Calculated properties

At the DD-PBE0 on HSE06 geometries level, a nearest-neighbor Ga_Mg–Na_Mg pair in rock-salt magnesium oxide (charge -1, spin 1/2, about C2v symmetry, nucleus: Ga with 6 O at 2.08 to 2.29 Å, part of the defect and with the most spin) (remark: this charge is never the stable one) shows a Voronoi atomic spin population ρ of 0.406 electrons.
According to PBEsol on HSE06 geometries, a nearest-neighbor N_O–Si_Hf pair in ordered Hf0.5Zr0.5O2 in Pc, monoclinic (polar orthorhombic phase, Hf and Zr in alternate (001) planes, charge 0, spin 1/2, on the O site with 2 Hf and 1 Zr at a mean 2.11 Å, about C1 symmetry, nucleus: Si with 4 O at 1.68 to 1.98 Å and 1 N at 1.83 Å, part of the defect, 1.83 Å from the atom with the most spin) (remark: this charge is never the stable one) has a Voronoi atomic spin population ρ of -0.010 electrons.
According to PBEsol on HSE06 geometries, a nearest-neighbor C_Si–Mg_Si pair in 4H-silicon carbide (4H polytype, charge +1, spin 3/2, on the hexagonal site of Si and the quasi-cubic site of Si, about Cs symmetry, nucleus: Si with 4 C at 1.85 to 1.88 Å, 1.85 Å from the atom with the most spin, mean of 2 alike) has a Voronoi atomic spin population ρ of 0.027 electrons.
According to DD-PBE0 on HSE06 geometries, the Cd_Ge defect in diamond-cubic germanium (at the measured lattice, charge 0, spin 1, about C3v symmetry, nucleus: Ge with 4 Ge at 2.44 to 2.45 Å, 3.93 Å from the atom with the most spin, mean of 3 alike) (remark: probably depends on the cell's size; sensitive to the k-mesh) has a Voronoi atomic spin population ρ of 0.021 electrons.